DFT results

r²SCAN run on BaSe2S (space group P-421m) finished: hole mass (harmonic mean over directions) = 0.976 m_e
PBEsol run on ordered Ba0.25Sr0.75O (space group Pm-3m) (remark: doubtful: two programs disagree under PBEsol) finished: static dielectric constant = 43.3
HSE12 run on ordered GaAs0.8Sb0.2 (space group I-4m2) finished: computed smallest direct gap = 1.303 eV
HSE06 run on MoAlOCl4 (space group C2), on the lattice of MoTlOCl4 finished: magnetic moment = 0.43 μB/atom
HISS run on Ba2Sc2P2N (space group I4/mmm) finished: density of states within about 0.2 eV of the Fermi level = 0.389 states/eV per atom
SOGGA run on Zn2HgSe2Te (space group Cm), +1.5% shear, axes [100] and [010] finished: computed band gap = 0.00 eV
LDA run on Na2InAlSe4 (space group I-4) finished: formation energy = -0.90 eV/atom
HSE06 run on w-AlN, (11-20) biaxial strain, ε = -1.5% finished: computed smallest direct gap = 5.734 eV [expt.: unstrained AlN (2H, P63mc): band gap = 6.2 eV (direct)]
PET-OMAD-S (machine-learned potential) run on InGaB2N4 (space group I-42m) (remark: without LO-TO splitting) finished: highest zone-center phonon = 902 cm-1
HSE06 run on LiBa2CuP2 (space group P-6m2) finished: electron effective mass = 0.52 m_e
SCAN+rVV10 run on AlPbP (space group R3m) finished: formation energy = -0.26 eV/atom
PBEsol on HSE06 bands + SOC run on LiNbPtZn (space group F-43m) finished: electron mobility at 300 K (mean over directions) = 513.1 cm²/(V s), hole mobility at 300 K (mean over directions) = 836.6 cm²/(V s)
MN12-SX run on Cs2KOI (space group P4/mmm) (remark: doubtful: the run may have ended in a false, metastable or unconverged electronic or spin state) finished: computed smallest direct gap = 0.914 eV
WC run on AgGa2S3I (space group Cm) (remark: doubtful: it includes the strain energy of another functional's geometry) finished: formation energy = -0.56 eV/atom
r²SCAN run on Ti2RhPtPb2 (space group P-6m2) finished: formation energy = -0.32 eV/atom
r²SCAN run on V5Ru (space group Cmmm) finished: volume = 13.1 Å³/atom
PET-MAD-S 1.6 (machine-learned potential) run on CuGaSTe (space group I212121) finished: formation energy = -0.49 eV/atom
HSE06 run on NbVPt8 (space group Cmmm) finished: computed band gap = 0.00 eV
r²SCAN run on Cs6OTe2 (space group Fm-3m) finished: lowest optical phonon at the zone centre (negative if imaginary) = 22.98 cm⁻¹, mean electronic relative permittivity = 4.105, long-wavelength refractive index (mean over directions) = 2.026, birefringence (extraordinary less ordinary index) = 0.000
LDA run on Fe2BiSbO8 (space group Immm), +1.6% uniaxial strain along [100] finished: density of states within about 0.4 eV of the Fermi level = 0.427 states/eV per atom, largest spin moment on one atom = 3.654 μB
TPSSh run on CsAgTe (space group P4/nmm) finished: computed band gap = 1.72 eV
r²SCAN run on Ti3V2CrN6 (space group C2/m) finished: density = 5.722 g/cm³, mean distance to the nearest neighbour = 2.076 Å, lattice constant a = 5.122 Å, lattice constant b = 9.055 Å, lattice constant c = 5.069 Å, β of the conventional cell = 109.6 °
r²SCAN run on BaSrMg2SeS3 (space group Pmm2) finished: mean distance from Sr to its 7 nearest neighbours = 3.226 Å
LDA run on CoCu5 (space group Cmmm) finished: magnetic moment = 0.18 μB/atom